Calculated properties

| Formula | Symmetry | System | Theory | Remark | Formation energy per atom [eV atom⁻¹] | measured |
|---|---|---|---|---|---|---|
| Sn2Si3CGe4 | Imm2 | - | PBE | - | 0.29 | - |
| rhombohedral Ga3Al2As2Sb3 | R3m, #160 | - | PBE | - | -0.25 | - |
| InGa4P2Sb3 | Imm2 | - | PBEsol | - | -0.15 | - |
| monoclinic Ge2SiN4 | Pm, #6 | - | PET-OMAD-S (machine-learned potential) | - | -0.54 | - |
| rhombohedral InGaMgO4 | R3m, #160 | - | PBE+D3 | doubtful: it includes the strain energy of another functional's geometry | -1.97 | - |
| hexagonal NbSe2 | P63/mmc, #194 | freestanding sheet, layer count 1 | PBE+D3(BJ) | - | -0.73 | - |
| orthorhombic W2C | - | - | PBEsol | - | -0.10 | W2C (P-3m1): formation enthalpy -26.4 kJ/mol (298 K) |
| stishovite (SiO2) | P42/mnm, #136 | - | PBE+D3 | doubtful: it includes the strain energy of another functional's geometry | -2.64 | formation enthalpy -874.4 kJ/mol (stishovite, 298 K) |
| trigonal InAlN2 | P3m1, #156 | - | PET-MAD-S 1.6 (machine-learned potential) | - | -0.77 | - |
| GeSi9 | Cm | - | r2SCAN | - | 0.00 | - |
| hexagonal ThNiIn | P-62m, #189 | - | r2SCAN | - | -0.53 | - |
| trigonal GeSi2C2Sn | P3m1, #156 | - | PBE+D3(BJ) | doubtful: it includes the strain energy of another functional's geometry | 0.45 | - |